Simulation summary

Al(iPr2AMD)(C2H5)2 adsorbed on CoAl(110) with mixed Al–Co termination, iPr-amd: N,N'-diisopropylacetamidinate by r²SCAN+rVV10//rev-vdW-DF2 (remark: the same calculation in rev-vdW-DF2 missed its lab check; some starts fell apart, so it may be short-lived; the slab's lower magnetic state isn't used) -> adsorption energy, with more negative values meaning stronger binding -1.67 eV, formation energy (reference phases: Al(s), CH4(g), NH3(g), H2(g)) 7.73 eV
non-crystalline Al2O3 with 7.2 surface OH groups per square nanometer, MoO2Cl2 adsorbed on a full inhibitor layer of 1-octanethiol (bound by OctSH + OH* → C8H17S* + H2O; 4.5 per nm²), less one molecule per cell,, 1.11 nm² supercell by transition-state theory on HSE06-D3(BJ)//r²SCAN+rVV10 (remark: not checked against measurements; one patch of a glass that a learned potential made; the slab has a lower form; with estimated vibrations) -> Arrhenius Ea for molecular desorption at 400 °C 1.18 eV, log10 of the molecular desorption rate constant in s⁻¹ at 250 °C 5.9, log10 of the molecular desorption rate constant in s⁻¹ at 400 °C 8.4, log10 of the molecular desorption rate constant in s⁻¹ at 550 °C 10.0
shorted ferroelectric capacitor with P4mm PbTiO3(001) meeting the terminal Ir plane of IrAl(001) at both interfaces, 17 cation planes thick, ending in TiO2, CsCl-type IrAl strained to fit the film, abrupt single-domain model, at the interface that the polarization points toward by r²SCAN+rVV10 (remark: not checked against measurements; the electrode is strained by up to 8.3%) -> areal density of contacts between oxygen in the film and iridium in the electrode 13.3 per nm², minimum d(O–Ir) across the interface (film O, electrode Ir) 2.19 Å, average O(film)–Ir(electrode) bond length 2.19 Å, areal density of contacts between titanium in the film and iridium in the electrode 26.6 per nm², minimum d(Ti–Ir) across the interface (film Ti, electrode Ir) 2.70 Å, average Ti(film)–Ir(electrode) bond length 2.70 Å
Cl-terminated α-cristobalite SiO2(101) (4.9 Cl nm⁻²), etch step (*O)3SiCl + HF(g) + NH3(g) → (*O)3SiF + HCl(g) + NH3(g) (HF replacing Cl, with NH3 as the proton's relay), 1.63 nm² surface cell by HSE06-D3(BJ)//r²SCAN+rVV10 with a CCSD(T) cluster correction (remark: r2SCAN+rVV10 missed its lab check on barriers) -> activation barrier relative to the adsorbed reactants 0.33 eV, transition-state energy relative to the separated reactants -0.49 eV, overall Ea (max. rise from any state to a later one, incl. desorption) 0.56 eV
amorphous Si3N4 with 4.3 NH2 and 4.3 NH per nm², reaction N-H* + Ti(NMe2)4 → N-Ti(NMe2)3* + HNMe2 (Ti(NMe2)4 = tetrakis(dimethylamido)titanium) at a full inhibitor layer of acetic acid (bound by AcOH + NH2* → C2H3O2* + NH3; 4.3 per nm²), 1.16 nm² cell by rev-vdW-DF2//r²SCAN+rVV10 (remark: not checked against measurements; its edge-sharing tetrahedra may be unusually reactive; one patch of a glass that a learned potential made; the slab has a lower form) -> transition-state energy relative to the separated reactants 0.81 eV, activation energy from the adsorbed state 1.54 eV, inhibitor-induced shift in transition-state energy (inhibited minus uninhibited surface, each at its best site) 1.08 eV, final-state energy with products adsorbed, relative to reactants at infinite separation 0.87 eV, reaction energy from the separated reactants to the separated products 0.60 eV
a-InGaZnO4 at a low density of 4.75 g/cm³, O atom (bonded to 2 In and 2 Ga; 3.58 Å from the defect) at an O vacancy (charge 0; the missing O was bonded to 3 In; nearest metals In at 1.9 Å, In at 2.1 Å, In at 2.4 Å, Ga at 3.3 Å and Ga at 3.6 Å) by r2SCAN (remark: such values missed their lab check; a learned potential made the glass) -> ¹⁷O quadrupolar coupling constant C_Q 3.03 MHz, η (EFG) 0.46
hydroxylated monoclinic ZrO2(001), with 7.5 bridging OH per nm², etch step *Zr + *OH + HBr(g) → *Zr-Br + H2O(g) (HBr turning OH into H2O), 1.07 nm² surface cell by r²SCAN+rVV10 -> energy of the highest occupied state of the initial slab, referenced to vacuum -7.10 eV, energy of the lowest unoccupied state of the initial slab, referenced to vacuum -2.71 eV, highest occupied orbital energy ε_HOMO of the slab relative to E_vac (post-step, any volatile product removed) -6.71 eV, E_LUMO of the reacted slab (E_vac = 0, any gas product removed) -3.21 eV
AlCl3 adsorbed on the (100) facet of RuAl with Al as the terminating layer by rev-vdW-DF2 -> ΔZPE of adsorption 0.02 eV, q_ads (Bader) -0.48 e, work function change upon adsorption at one adsorbate per 1.07 nm² 0.71 eV, largest harmonic frequency of the adsorbed species 432 cm-1
bare TiN(100), reaction RuO4 → RuO3* + O* at a full inhibitor layer of N,N-dimethylaniline (bound by PhNMe2 → C8H10N* + ½ H2; 2.2 per nm²), 1.78 nm² cell, gas at 10 Pa by transition-state theory on optB88-vdW//r²SCAN+rVV10 (remark: not checked against measurements; an unconfirmed saddle; its electronic state is in doubt; with estimated vibrations) -> log10 of the net rate per site in s⁻¹ at 150 °C, for this reaction in the absence of competing ones 4.3, log10 of the net rate per site in s⁻¹ at 250 °C, for this reaction in the absence of competing ones 4.3, log10 of the net rate per site in s⁻¹ at 350 °C, for this reaction in the absence of competing ones 4.2
asymmetric Σ3 [1-10] tilt boundary joining the (552) and (112) planes of two body-centred cubic tantalum grains by PBEsol (remark: not checked against measurements; may depend on the cell's size) -> W_sep 4.60 J/m2
gaseous SnOI2, name: diiodooxotin by ωB97X-D3(BJ) -> harmonic wave number ν̃ of vibration 1 of 6 in order of increasing energy 61 cm-1, harmonic wave number ν̃ of vibration 2 of 6 in order of increasing energy 120 cm-1, harmonic wave number ν̃ of vibration 3 of 6 in order of increasing energy 139 cm-1, harmonic wave number ν̃ of vibration 4 of 6 in order of increasing energy 216 cm-1, harmonic wave number ν̃ of vibration 5 of 6 in order of increasing energy 247 cm-1, harmonic wave number ν̃ of vibration 6 of 6 in order of increasing energy 864 cm-1
an isolated pair of neutral N and Kr atoms, lowest electronic state found, head-on collision, by centre-of-mass energy by scalar-relativistic ωB97M-V (remark: not checked against measurements) -> closest-approach distance at 1000 eV 0.4042 Å, closest-approach distance at 3000 eV 0.2563 Å
hydrogen-passivated Si(100)-2×1 surface with a single H on every dimer atom, N atom (in C9H24HfN3; bonded to 2 C and Hf; one of 3 alike) of the adsorbed product of the step Si-H* + Hf(NEtMe)4 → Si-Hf(NEtMe)3* + HNEtMe, coverage 0.85 × 10¹⁴ cm⁻² by r²SCAN on r²SCAN+rVV10 geometries (remark: the product may have lower forms) -> ground-state Bader charge of N -1.29 e, Bader atomic charge q(N) in the core-hole final state, hole charge counted -1.20 e, gain in QTAIM electron population of the adsorbate due to the core hole (exaggerates the charge transfer) 0.20, range of initial-state N 1s core-level shifts among like atoms (max − min) 0.07 eV
gaseous SiMeCl2, name: dichloro(methyl)silicon by binary-encounter-Bethe (BEB) theory on Hartree-Fock orbitals with an ωB97M-V threshold (remark: not checked against measurements) -> total electron-impact ionization cross section at 10 eV 0.226 Å², total electron-impact ionization cross section at 12 eV 0.481 Å², total electron-impact ionization cross section at 15 eV 1.56 Å², total electron-impact ionization cross section at 20 eV 4.45 Å², total electron-impact ionization cross section at 30 eV 8.40 Å², total electron-impact ionization cross section at 50 eV 11.5 Å²
metallic silver (Ag) by r2SCAN -> lattice constant a 4.105 Å [experiment: a = 4.09 Å (fcc)]
bond scission of adsorbed HCOOH that gives COOH* and H* on rhodium (211) by rev-vdW-DF2 (remark: this method missed its lab check) -> reaction barrier measured from the adsorbed reactant 0.16 eV, transition-state level on the energy profile, with the gas-phase reactant as zero -0.84 eV
bond scission of adsorbed SiH3F that gives SiH2F* and H* on molybdenum (321) by RPBE//rev-vdW-DF2 (remark: not checked against measurements) -> ΔrE for separately adsorbed species -0.99 eV
electron-attachment-induced cleavage of vapor-phase TiHF3 into neutral TiF3 and the atomic hydrogen anion by PBE0-D3(BJ)//ωB97X-D3(BJ) (remark: not checked against measurements) -> thermochemical onset at 0 K 1.68 eV
shorted SrRuO3(001)/BaTiO3(001)/SrRuO3(001) MFM stack (tetragonal P4mm ferroelectric, SrO electrode termination), 9 cation planes thick, ending in TiO2, cubic perovskite SrRuO3 strained to fit the film, abrupt single-domain model, polarity named as it started by LDA on r²SCAN+rVV10 geometries (remark: not checked against measurements; the film is so thin that its interfaces distort its middle; the film lost most of its polarization as it relaxed) -> electric field in the film perpendicular to the interfaces (positive in the polarisation direction) -0.5 MV/cm
hexagonal La2O3 (space group P-3m1), Al on La's site next to interstitial O, in its lowest form at each charge by HSE06 (remark: the pair may not be bound; not checked against measurements) -> ΔE^f (q = 0, hydrostatic, ΔV/V0 = -1.5%) -36 meV, ΔE^f (q = 0, hydrostatic, ΔV/V0 = +1.5%) 22 meV, formation enthalpy change of the defect in charge state 0 with -2% equibiaxial strain in the (001) plane -448 meV, formation enthalpy change of the defect in charge state 0 with +2% equibiaxial strain in the (001) plane 295 meV, change in defect formation energy at -1% strain under uniaxial stress along [100] for charge state 0, most favorable orientation -73 meV, change in defect formation energy at +1% strain under uniaxial stress along [100] for charge state 0, most favorable orientation -50 meV
substitutional F on the O site in amorphous In-Zn-O (In:Zn = 5:1), at an O site originally bonded to Zn at 2.04 Å, In at 2.27 Å, In at 2.32 Å, In at 2.43 Å, In at 2.53 Å by HSE06 (relaxed in HSE06) (remark: a learned potential made the glass; not checked against measurements; one site in one model) -> (+1/-1) charge transition level below the CBM -1.13 eV
the gas-phase dissociative ionization e⁻ + YBr → Y⁺ + Br + 2 e⁻ by PBE0-D3(BJ)//ωB97X-D3(BJ) (remark: not checked against measurements; includes a large, rough spin-orbit shift; a ground state's spin is unsure) -> thermochemical onset at 0 K 10.70 eV
self-trapped holes (peroxide, charge state +2) in amorphous In-Ga-O (In:Ga = 1:2), within a few Å of an O site at the valence band maximum, originally coordinated to three Ga atoms at 1.85, 1.89 and 1.92 Å, Fermi level at the CBM, referenced to the defect-free film by HISS (remark: a learned potential made the glass; not checked against measurements, and a related check on crystals missed; one site in one model) -> charged-state formation energy (q = +2) 4.42 eV
Al impurity in the Σ5 (001) twist GB of fcc Ir, 1 solute atom per 0.74 nm² by r2SCAN (remark: not checked against measurements) -> energy change on moving the solute from a substitutional site in bulk Ir to the free-surface site where cleavage leaves it -0.28 eV
Si2N2O in the amorphous state, reaction Si-N + H2O → Si-OH + H-N of one molecule with one Si-N bond, single 1.79 Å bond picked for low TS energy, attacked Si 4-fold coordinated by N, leaving N 3-fold coordinated by Si with its other bonds at 93° and 156° to this one by r²SCAN+rVV10 (remark: a learned potential made the glass) -> zero-point contribution to the precursor-state energy (referenced to the gas-phase molecule and pristine glass) 0.11 eV, zero-point energy (ZPE) contribution to the transition state energy, referenced to the isolated molecule and the empty glass 0.01 eV, zero-point contribution to the energy of reaction (referenced to the isolated molecule and pristine glass) 0.13 eV
interstitial O in amorphous In-Ga-Zn oxide (In:Ga:Zn = 3:1:1), at a site where it rests at charge 0 as a peroxide ion, with O bonded to In at 2.16 Å, In at 2.26 Å, In at 2.42 Å, and O bonded to In at 2.23 Å, In at 2.30 Å, In at 2.35 Å by HISS (remark: a learned potential made the glass; not checked against measurements, and a related check on crystals missed; a single hole may be bound too weakly; one site in one model) -> correlation energy U -0.82 eV
gaseous Mo(EtCp)2H2, name: bis(ethylcyclopentadienyl)dihydridomolybdenum by ωB97M-V//ωB97X-D3(BJ) (remark: not checked against measurements; the ion is at best metastable) -> adiabatic electron affinity -0.50 eV, negative-ion vertical detachment energy 0.67 eV
Pca2_1 HfO2 (111) slab in vacuum (5 cation layers), polar axis along c, 1 HF adsorbed on each surface per 45 Å² cell by r²SCAN+rVV10 (remark: not checked against measurements) -> ΔE_bulk of the parent phase relative to the m-phase (P21/c) 44.8 meV per cation
the reactant complex of the gas-phase oxidative addition RhCp + CH3OH → RhH(CH3O)Cp, triplet by PW6B95-D3(BJ)//ωB97X-D3(BJ) (remark: not checked against measurements) -> enthalpy minus the summed enthalpies of the isolated reactants, all at 298 K -59.5 kJ/mol
SiHBr3(ads) → SiHBr2(ads) + Br(ads) on Si-terminated Mo3Si(110) by rev-vdW-DF2 (remark: this method missed its lab check; it probably has a faster way to split; DFT didn't follow the whole path) -> reaction barrier measured from the adsorbed reactant 0.02 eV, transition-state level on the energy profile, with the gas-phase reactant as zero -0.59 eV
bcc Mo(110) / 4 atomic planes of fcc Al(111) / bcc Mo(110) junction, bottom → top, ε_max = 2.8%, close-packed rows ∥ by RPBE (remark: the same calculation in r2SCAN missed its lab check; an idealized interface; a layer is distorted or partly rebuilt) -> adhesion energy of the Al/upper Mo interface 3.39 J/m2
Ruddlesden-Popper Sr3Ti2O7 with 2 Ti replaced by Hf per 2 formula units, lowest arrangement found, stress-free, space group Cc by r²SCAN+rVV10 (remark: not checked against measurements) -> mean strontium–ligand distance 2.675 Å, length of the shortest bond to any strontium atom 2.445 Å, ECN of Sr 8.4, largest strontium shift from the ideal position 0.16 Å, mean titanium–ligand distance 1.962 Å, length of the shortest bond to any titanium atom 1.914 Å